ZrTi2 (P-6m2), (11-20) surface, 7.0 Å film by SevenNet-l3i5 (machine-learned potential) → E_surf 1.3 J/m2
wurtzite AlAs (P63mc), (10-10) surface, 10.4 Å film by HSE06@PBE → ionisation energy 5.8 eV; vs measured: AlAs (F-43m): ionisation energy = 6 eV
Rh2CuS4 (#141), neutral point defect V_Cu, 28-atom cell, from the pure elements by PBE → E_form 1.4 eV
ZnMg, thin (100)-oriented layer, about 8 Å thick ({11-20} on the underlying hexagonal axes), with Al for the outermost Mg by AM05 → theoretical band gap 0.0 eV
BiSbTe3 (#12), 2D form, 2 layers by PBEsol+D3 → hole eff. mass (directional harmonic avg.) 0.209 m0
AlGaIn2O6 (#187), neutral point defect V_In, 30-atom cell by LAK → net magnetic moment of the simulation cell (spin only) 3 μB, maximum site-projected spin moment 0.358 μB
VTaC2 (P4/mmm), neutral V-on-Ta antisite, 32-atom cell, from the pure elements by PBEsol → E_form 0.3 eV
Ti2ZrHfSe8 (#156), point defect P_Se (site 5 of 8), 12.5% P by rev-vdW-DF2 → density of electronic states g(E) within roughly 0.4 eV on either side of the Fermi level 0.336 states/eV per atom